[RPBE//r²SCAN+rVV10] beta-ZrF₄ (100), ligand transfer F* + Hhfac → hfac* + HF, which hands hfac to a top Zr atom (originally bonded to 6 F), 1.54 nm^2 surface supercell (remark: r2SCAN+rVV10 missed its lab check on barriers; a more strongly bound state lies off this path): effective activation energy Ea,eff (largest uphill climb from any state to a later one, desorption included) = 1.03 eV
[hybrid DFT (HSE06)] HfO2 in Pca21, Mg on Hf's site next to Si on Hf's site, charge -1, spin 1/2, about C1 symmetry, nucleus: Si with 6 O at 1.75 to 1.89 Å, part of the defect, 1.75 Å from the atom with the most spin (remark: this charge is never the stable one; the electron may be partly the host's own; the isotropic part lacks core polarization): ²⁹Si isotropic hyperfine coupling constant = 34.5 MHz, axial component b of the ²⁹Si hyperfine tensor (A∥ = a + 2b) = -0.82 MHz